Task: estimate the r²SCAN result for vacancy-assisted calcium migration in Ta in #229 (substitutional on the Ta site, paired with V_Ta).
Answer: net atomic charge of Ca from Bader analysis, lowest-energy state 1.10 e, local magnetic moment on Ca in the most stable configuration 0 Bohr magnetons, defect-induced volume change upon relaxation, lowest-energy state 0.0 Å3 and shortest Ca–Ta interatomic distance in the most stable configuration 2.90 angstrom

Q: What does HSE06-D3(BJ)//r²SCAN+rVV10 give for the reaction O-H* + Ta(NMe2)5 → O-Ta(NMe2)4* + HNMe2 (first ligand exchange) on OH-terminated anatase TiO2(001) with 4.7 terminal OH groups per nm² (1.28 nm² surface cell) (remark: not checked against measurements)?
A: The reaction energy with both reactants and products at infinite separation is -1.26 eV, the reaction energy for the lowest-energy site found, between separated reactants and separated products is -1.77 eV, the reaction energy to the adsorbed product state, referenced to the separated reactants, before desorption is -1.98 eV and the desorption energy of the gaseous product is 0.72 eV.

Q: What does LDA give for Sc,V co-doped antipolar orthorhombic Pbca ZrO2 with 9.38% Sc and 9.38% V on the cation sites (no applied stress, one SQS realization with cell contents Zr26Sc3V3O64) (remark: not checked against measurements)?
A: The minimum pseudocubic lattice parameter is 4.939 angstrom, the middle pseudocubic lattice parameter is 4.996 angstrom and the longest pseudocubic lattice parameter is 5.169 angstrom.

Q: What does GGA-PBEsol give for a superlattice of alternating (110) layers of perovskite SrTiO3 and SrSnO3 (1/1 cation-plane period, relaxed to zero stress, P21 symmetry, pseudocubic axes a ≤ b, monodomain at 0 K with the strain fixed) (remark: the same calculation in r2SCAN+rVV10 missed its lab check; omits the quantum motion that keeps real SrTiO3 non-polar)?
A: The mean static relative permittivity is 28.3, the zero-frequency relative permittivity along the layer normal is 33.8, the zero-frequency relative permittivity along a is 31.3, the b-axis static dielectric constant is 29.9 and the static dielectric constant along c is 23.8.

Task: estimate the ωB97M-V/SMD//B3LYP-D4 result for the third transition state in the aqueous cleavage of the Si-N bond of Si(NH2)F2-N(SiH3)2 (a cluster model of silicon nitride) by F⁻ with NH4⁺ (3 further explicit waters, etchant at 1 mol/L, its parts already together, associative path; at this point: Si-O forms and H transfer).
Answer: Si–N(leaving group) Wiberg bond index 0.72, IAO-derived charge of the silicon center 1.94 e, leaving-nitrogen IAO charge -1.34 e and Si-O WBO (bond being formed) 0.06

Task: estimate the LAK with a full core hole on r²SCAN geometries result for an O atom (neighbours Zn at 2.00 Å (which has 5 O), Zn at 2.02 Å (5 O), Zn at 2.06 Å (4 O), Zn at 2.17 Å (5 O), In at 2.17 Å (6 O)) in amorphous In-Zn oxide (In:Zn = 1:5) (defect-free, quenched sample 3, 1 eV broadening, energy scale calibrated to ZnO's measured peak) (remark: not checked against measurements; a learned potential made the glass).
Answer: σ_peak (O K-edge absorption, 1st of 2 peaks) 0.77 Mb and σ_peak (O K-edge, 2nd of 2 peaks) 0.99 Mb

Task: estimate the harmonic transition-state theory on optB88-vdW//rev-vdW-DF2 result for the reaction Al(C2H5)2(Cp)* → Al(C2H5)(Cp)* + C2H5* on Al-terminated RuAl(100) (remark: the same calculation in rev-vdW-DF2 missed its lab check on barriers; an adsorbate's ring lies on the surface, and has nearly left its metal).
Answer: log10(k_1/s⁻¹), forward step, T = 200 °C 4.3, log10(k_1/s⁻¹), forward step, T = 300 °C 5.8 and log10(k_1/s⁻¹), forward step, T = 400 °C 6.9

Q: What does r²SCAN-D4/SMD//B3LYP-D4 with 12 explicit outer waters give for the reaction [Ga(C2H3O2)2(H2O)4]⁺ + C2H3O2⁻ ⇌ [Ga(C2H3O2)3(H2O)3] + H2O in water (ligand, in any protonation state: acetate) (remark: the same calculation in ωB97M-V/SMD missed its lab check; the method's mean absolute error on like measurements is 2.9 log units)?
A: The decadic logarithm of the complexation constant at 25 °C is 2.9.

Q: What does RPBE//rev-vdW-DF2 give for adsorbed WCl5 on tetragonal WSi2(112) (Si termination, 7.2 H/nm² preadsorbed) (surface cell area 1.24 nm²) (remark: the same calculation in rev-vdW-DF2 missed its lab check on clean surfaces; the layer rearranges into a higher form than its reference, and a lower one may exist)?
A: The adsorption energy E_ads (negative = bound) is 0.01 eV and the change in adsorption energy relative to the clean surface (positive = weaker binding) is 1.33 eV.

Task: estimate the r²SCAN+rVV10 result for one Cd atom on a substrate-free 1H-MoTe2 single layer with an isolated Te vacancy in the upper atomic plane of Te (adsorption site on approach from below).
Answer: q_Bader(Cd) 0.05 e, μ_Cd (Hirshfeld) 0.00 Bohr magnetons, spin moment of the whole cell (N↑ − N↓) 0.0 Bohr magnetons and nearest-neighbour Cd–Te distance 3.63 angstrom

Q: What does BEEF-vdW + harmonic transition-state theory on rescaled rev-vdW-DF2 geometries and vibrations give for outward diffusion of O at the N-terminated ε-TaN(10-11) surface (1.2 O atoms/nm², from the most stable subsurface site within 2.15 Å of the surface to the most stable surface site) (remark: not checked against measurements; metastable, as a structure with a displaced host atom lies lower)?
A: The decadic logarithm of the 200 °C rate coefficient in s⁻¹ is 12.5, the decadic logarithm of the 300 °C rate coefficient in s⁻¹ is 12.6 and the decadic logarithm of the 400 °C rate coefficient in s⁻¹ is 12.7.

Task: estimate the HSE06-D3(BJ)//r²SCAN+rVV10 result for the reaction N-AlH2(NEtMe2)* + NH3 → N-AlH(NH2)(NEtMe2)* + H2 (co-reactant's ligand exchange; following N-H* + AlH3(NEtMe2) → N-AlH2(NEtMe2)* + H2; the grafted Al is bonded to one N and two NH2 of the surface) on AlN(10-10) with NH2 and H coadsorbed on all surface Al and N sites, respectively (one per site) (0.93 nm² supercell) (remark: a ligand had already left the adsorbed group, unlike in the equation; the reference surface relaxed to a lower form; the starting fragment isn't quite the equation's).
Answer: calculated energy gap of the unreacted thin slab including surface states 4.85 eV, slab HOMO energy vs. vacuum before reaction -5.92 eV, E_LUMO of the slab vs. vacuum (before the step) -1.07 eV, calculated thin-slab band gap including surface states after the reaction and removal of any gaseous product 4.83 eV, position of the slab's highest filled level on the vacuum scale following the reaction and release of any volatile product -5.68 eV and slab LUMO energy relative to vacuum after the reaction step (any gaseous product removed) -0.85 eV

Task: estimate the r²SCAN on r²SCAN+rVV10 geometries result for a surface O atom (bonded to Zn and 2 Ga, and to Hf of the adsorbate; 0.6 Å below the adsorbate-free surface's top heavy atom) beside the adsorbed product of the step O-H* + O-Hf(NEtMe)3* → (O)2Hf(NEtMe)2* + HNEtMe (earlier: Hf(NEtMe)4 binds at O-H and loses NEtMe as HNEtMe) on InGaZnO4 (amorphous, 6.9 surface OH per nm²) (coverage 0.86 × 10¹⁴ cm⁻²) (remark: one small patch, and a learned potential made the glass; the surface is metastable, as it has a lower form; the product may have lower forms).
Answer: Bader atomic charge q(O) in the electronic ground state -1.32 e and q_Bader(O) with the core hole (hole charge included) -0.82 e

Task: estimate the harmonic transition-state theory on optB88-vdW//rev-vdW-DF2 result for the surface reaction N2H4(ads) → 2 NH2(ads) on Ru(10-15) with 1.8 preadsorbed Cp ligands per nm² (surface cell area 1.69 nm²) (remark: the same calculation in rev-vdW-DF2 missed its lab check on clean surfaces' barriers; any barrier to entering the layer is left out).
Answer: log10 of the reactive sticking probability at 300 °C, assuming no blocking by the layer 0.0

Task: estimate the r²SCAN-D4/SMD//B3LYP-D4 result for the oxidative attack of ClO⁻ on the Si–Si bond of the Si(SiH3)3–SiH3 cluster model of Si in water (3 extra explicit H2O, [etchant] = 1 M, multistep oxidation pathway) (remark: this method missed its lab check; the change with temperature is unreliable; only the oxidant's O transfer was searched, and its Cl transfer may be much faster).
Answer: log10 of the per-bond transition state theory rate in s⁻¹ at 80 °C in 1 M etchant 5.1

Task: estimate the HSE06-D3(BJ)//r²SCAN+rVV10 result for the etch reaction CaO(s) + 2 HCl(g) + NH3(g) → CaCl2(NH3)(g) + H2O(g) of bulk CaO crystal in Fm-3m (remark: only r2SCAN+rVV10 has a lab check's verdict).
Answer: overall energy of reaction per atom etched -0.03 eV

Task: estimate the r²SCAN with HSE06 band edges result for silicon-site bismuth in Hf1 O4 Si1 in #141 (atoms exchanged with reservoirs of the pure elements) (remark: not converged with the cell's size; not checked against measurements).
Answer: formation energy ΔE_f with the Fermi level at the center of the bandgap 9.47 eV and stable charge state q at midgap E_F -1 e

Task: estimate the PBE0-D3(BJ)//ωB97X-D3(BJ) result for the gas-phase ligand exchange MoF5 + SiCl4 → MoClF4 + SiCl3F (remark: not checked against measurements).
Answer: ΔH_r(T = 298 K) -52.4 kJ/mol

Task: estimate the harmonic transition-state theory on r²SCAN+rVV10//rev-vdW-DF2 result for SiH2I2* ⟶ SiH2I* + I* on a 7.6 nm⁻² Si-precovered, Si-terminated IrSi(011) surface (b < a < c) (surface cell area 1.57 nm²) (remark: the same calculation in rev-vdW-DF2 missed its lab check on clean surfaces' barriers; the surface itself rearranges; DFT didn't follow the whole path).
Answer: log10 of the reverse rate coefficient in s⁻¹ per surface site at 300 °C, for unit coverages of the reacting species 0.2

Task: estimate the GGA-PBEsol result for Zn at the Σ13 (431)[-111] STGB in fcc Cu (area per solute atom of 0.98 nm²) (remark: the same calculation in r2SCAN missed its lab check).
Answer: solute segregation energy to the lowest-energy site from a substitutional site in bulk Cu (negative if bound) -0.20 eV

Task: estimate the harmonic transition-state theory on r²SCAN+rVV10//rev-vdW-DF2 result for the reaction Cu(acac)2* → Cu(acac)* + acac* on Al-terminated θ-CuAl2(001) precovered with 5.5 C2H5 per nm² (1.83 nm² cell, acac: acetylacetonate) (remark: the same calculation in rev-vdW-DF2 missed its lab check on clean surfaces' barriers; the surface itself rearranges; the layer rearranges into a higher form than its reference, and a lower one may exist; an adsorbed state may be short-lived; it may split as it lands; may be too fast, as any rise to the separated fragments isn't counted).
Answer: log10(k_1/s⁻¹), forward step, T = 300 °C 9.0 and log10(k_1/s⁻¹), forward step, T = 400 °C 9.7

Task: estimate the ωB97M-V/SMD//B3LYP-D4 result for the second intermediate in the aqueous cleavage of the Si-Si bond of SiH2-Si on an edge of a ten-atom cage cut from silicon and capped with H, as on a (100) face (a cluster model of silicon) by OH⁻ with N(CH3)4⁺ (3 further explicit waters, etchant at 1 mol/L, its parts already together, associative path; at this point: with the bond broken and a new group on the center).
Answer: IAO-derived charge of the silicon center 0.86 e, leaving-silicon IAO charge -0.40 e and Si–O Wiberg index for the newly created bond 0.74

Task: estimate the rev-vdW-DF2//r²SCAN+rVV10 result for the reaction WF6 → WF5* + F* (dissociative adsorption) on MgO(100) clean surface (1.41 nm² surface cell) (remark: r2SCAN+rVV10 missed its lab check on barriers).
Answer: activation energy from the adsorbed state 1.19 eV, transition-state energy relative to the separated reactants -0.58 eV and barrier for the reverse reaction 2.15 eV

Q: What does HSE give for gallium-site silver in monoclinic Ga2O3 (charge state +1, total spin 1/2, Ga site with CN = 6 (avg. Ga–O 2.00 Å), point group ≈ C1)?
A: The sum of Ag atomic spin populations is 0.30 electrons, the sum of Ga atomic spin populations is 0.00 electrons and the sum of O atomic spin populations is 0.70 electrons.

Q: What does r²SCAN give for an aluminum interstitial in Si2 Zr1 in #63 (remark: not checked against measurements)?
A: The Al defect formation energy (reference: elemental bulk Al) is 2.48 eV.

Task: estimate the HSE result for the nitrogen–hydrogen complex (N(O)–H(i)) in θ-Al2O3 (charge -1, spin 1/2, on the O site with 3 Al at a mean 1.83 Å, about Cs symmetry, nucleus: O with 4 Al at 1.84 to 2.00 Å, 2.38 Å from the atom with the most spin, mean of 2 alike) (remark: this charge is never the stable one).
Answer: spin-up minus spin-down p occupation in the atom's PAW sphere 0.016 electrons

Q: What does rev-vdW-DF2 give for the band of the umbrella of SiH3 bonded to Si (one mode per cell) at the reacting site after the step SiH3Cl(g) → SiH3* + Cl* (at the two atoms of one dimer (bare Si and bare Si)) on Si(001)-(2×1):H surface (termination intact outside the sites involved) (cell area 2.4 nm²) (remark: the product may have lower forms)?
A: The harmonic frequency is 828 1/cm.

Q: What does r²SCAN+rVV10//rev-vdW-DF2 give for Ta(CH3)3Cl2(a) → Ta(CH3)3Cl(a) + Cl(a) on Si-terminated TaSi2(10-12) predosed to a coverage of 6.5 I atoms/nm² (surface cell area 1.53 nm²) (remark: the same calculation in rev-vdW-DF2 missed its lab check on clean surfaces' barriers; the saddle has no imaginary mode on a rigid slab; the surface itself rearranges; the layer rearranges into a higher form than its reference, and a lower one may exist; the search may have missed a lower arrangement of the layer; the saddle is mainly another motion than the bond's breaking)?
A: The apparent activation energy relative to the gas-phase reactant is 1.18 eV.

Q: What does r²SCAN give for zirconium-site barium in ordered Hf0.5Zr0.5O2 in #2 (ordered alloy)?
A: The unpaired electron number in the q = +4 state is 0.0, the unpaired electron number in the q = 0 state is 0.0, the unpaired electron number in the q = -1 state is 1 and the unpaired electron number in the q = -2 state is 0.0.

Task: estimate the G0W0@ωB97X-D3(BJ)//ωB97X-D3(BJ) result for gaseous nBuSH (name: 1-butanethiol) (remark: not checked against measurements).
Answer: binding energy of occupied level 11 counted down from the HOMO, degenerate levels counted once 20.5 eV, binding energy of occupied level 12 counted down from the HOMO, degenerate levels counted once 22.2 eV, binding energy of occupied level 13 counted down from the HOMO, degenerate levels counted once 24.3 eV and binding energy of occupied level 14 counted down from the HOMO, degenerate levels counted once 25.6 eV

Q: What does r²SCAN+rVV10 with HSE06 band edges give for a magnesium interstitial in Bi3 Sb1 Te6 in #166 (ordered alloy, elemental reference states for all atomic chemical potentials) (remark: a lower state may be missing; not checked against measurements)?
A: The formation energy ΔE_f with the Fermi level at the center of the bandgap is -1.04 eV and the stable charge state q at midgap E_F is 2 e.

Task: estimate the r²SCAN result for an O atom (bonded to 3 In; to 4 In without the defect; 2.30 Å from the defect) at an O vacancy (charge +2; the missing O was bonded to 3 In; nearest metals In at 2.1 Å, In at 2.5 Å, In at 2.8 Å, Zn at 3.0 Å and Zn at 3.3 Å) in a-In-Zn-O (cation ratio In:Zn = 2:1) (remark: such values missed their lab check; a learned potential made the glass; includes a lasting rearrangement of the glass).
Answer: electric quadrupole coupling constant C_Q of the O-17 nucleus 3.49 MHz and asymmetry parameter η of the electric field gradient tensor 0.45